HfTiZrS3Se3 in R3
functional: PET-OMat-S+D3(BJ) (machine-learned potential)
volume: 21.9 Å³/atom

L12 trinickel aluminide
functional: GGA-PBEsol
volume: 10.9 Å³/atom

PtIr3 in P4/mmm
functional: GGA-PBEsol
volume: 14.3 Å³/atom

Ga2AlMn6B6 in C2/m
functional: SevenNet-l3i5 (machine-learned potential)
volume: 9.3 Å³/atom

Pd3Mo2 in I4/mmm
functional: r2SCAN meta-GGA
volume: 15.0 Å³/atom

SnZnCs2Te4 in I-42m
functional: r2SCAN+D3(BJ)+SOC
volume: 37.9 Å³/atom

ordered Al2S2Te0.5Se0.5 in Cm
functional: rev-vdW-DF2
volume: 22.4 Å³/atom

CoUSrBaO6 in F-43m
functional: HSE06 hybrid DFT
volume: 14.1 Å³/atom

ordered NbPdSi0.5Ge0.5 in Pmn21
functional: PET-OMat-S (machine-learned potential)
volume: 15.7 Å³/atom

BiSrLi in P4/nmm
functional: DFT-LDA
volume: 27.4 Å³/atom

Al2CuPtRu2 in P4/mmm
functional: r2SCAN meta-GGA
volume: 13.4 Å³/atom

MoTa2Zr2C5 in Imm2
functional: r2SCAN meta-GGA
volume: 11.6 Å³/atom

PtPdSe4 in P21/c
functional: rMS-RPBEl
volume: 19.6 Å³/atom

In4Pd2YLa in Amm2
functional: MACE-MPA-0 (machine-learned potential)
volume: 23.3 Å³/atom

Ga2Te5 in C2/m
functional: PET-OMAD-S+D3(BJ) (machine-learned potential)
volume: 28.1 Å³/atom

Al4Fe5W in P4/mmm
functional: EAM (force field)
remark: doubtful: it relaxed to a cell whose proportions differ from the given one's by over 8%
volume: 13.6 Å³/atom